Simulation summary

Q: What does r2SCAN meta-GGA give for La2AgZn4Al3 (space group P-4m2)?
A: The N(E$_F$) is 0.39 per eV per atom.

Q: What does r2SCAN+U give for YbTi(PO$_4$)$_2$ (space group C2/m)?
A: The N(E$_F$) is 0.34 per eV per atom.

Q: What does r2SCAN meta-GGA give for CaAuGa4 (space group Cmcm)?
A: The N(E$_F$) is 0.22 per eV per atom.

Task: estimate the r2SCAN meta-GGA result for LaMg2Ge2 (space group I4/mmm).
Answer: N(E$_F$) 0.44 per eV per atom

Q: What does r2SCAN meta-GGA give for TiNi$_4$Ga$_3$ (space group P4/mmm)?
A: The N(E$_F$) is 0.54 per eV per atom.

Q: What does r2SCAN meta-GGA give for Zr$_5$AgSn$_3$ (space group P6$_3$/mcm)?
A: The N(E$_F$) is 0.69 per eV per atom.

Q: What does r2SCAN meta-GGA give for Sc$_4$Pd$_3$Au$_2$ (space group C2/m)?
A: The N(E$_F$) is 0.54 per eV per atom.

Q: What does r2SCAN meta-GGA give for Ti$_{12}$Al$_3$Sb (space group Pmmm)?
A: The N(E$_F$) is 0.95 per eV per atom.

Q: What does r2SCAN meta-GGA give for LiBaTl$_4$ (space group Cmcm)?
A: The N(E$_F$) is 0.45 per eV per atom.

Q: What does r2SCAN meta-GGA give for Fe$_7$Co (space group Pmmm)?
A: The N(E$_F$) is 0.60 per eV per atom.

Q: What does r2SCAN meta-GGA give for Sc$_4$BiSe$_2$ (space group Cmcm)?
A: The N(E$_F$) is 0.55 per eV per atom.

Task: estimate the r2SCAN meta-GGA result for Nb$_5$Mo$_4$ (space group I4/mmm).
Answer: N(E$_F$) 0.62 per eV per atom

Q: What does r2SCAN meta-GGA give for Sc5Zr (space group Amm2)?
A: The N(E$_F$) is 1.12 per eV per atom.

Q: What does r2SCAN meta-GGA give for SrCa$_2$Al$_2$Ge$_2$ (space group Immm)?
A: The N(E$_F$) is 0.25 per eV per atom.

Task: estimate the r2SCAN meta-GGA result for Sc$_3$MnGa$_2$ (space group Cmmm).
Answer: N(E$_F$) 0.72 per eV per atom

Task: estimate the r2SCAN meta-GGA result for Zr4AlSnC2 (space group P-6m2).
Answer: N(E$_F$) 0.31 per eV per atom